formula & space group & system & method & result \\
\hline
Cd$_5$TeS$_4$ & I$\bar{4}$ & temperature: 600, bands: hse06, carriers: electrons, doping: 19 & phonons at Γ and the response to a field (r²SCAN+rVV10) & zero-frequency dielectric constant ε(0) given to AMSET 9.5; effective energy of the polar optical phonons 32 meV \\
YRh$_2$Si & Fm$\bar{3}$m & - & G0W0@r²SCAN & inelastic lifetime τ of 2 eV electrons in the G0W0 approximation 7.2 fs; mean free path for inelastic scattering of 2 eV electrons at the G0W0 level 5.0 nm; mean free path for inelastic scattering of 5 eV electrons at the G0W0 level 1.4 nm; τ$_h$ at 2 eV (G₀W₀) 7.3 fs; inelastic scattering length of holes at 2 eV in the G0W0 approximation 2.0 nm \\
TaV2N3 & C2/m & - & r2SCAN & ΔE$_f$ -1.2 eV atom⁻¹ \\
CdSn$_2$As$_2$ & R$\bar{3}$m & - & r²SCAN+rVV10 & volume per atom 25 Å^3/atom \\
Mg$_3$SeS$_2$ & Cc & - & G0W0@r²SCAN & calculated G0W0 band gap to which the spectrum is shifted 5.13 eV; one-shot GW band gap 5.13 eV \\
Rh3Pb2S2 & R-3m & - & r2SCAN & magnetic moment per atom 0.0 μ_B/atom \\
C15 HfW$_2$ & - & pair: Hf W & a learned potential, in random cells that it relaxed and DFT didn't & MLIP ordering energy (MLIP-relaxed cells, no DFT relaxation) 496 meV/atom \\
In2Ti2O7 & C2/m & - & r²SCANh & electronic part of the relative permittivity (ε$_{el}$) 3.97; lowest optical phonon frequency at Γ 110 cm^-1; max. Gamma-point phonon frequency (incl. LO/TO splitting) 994 cm^-1 \\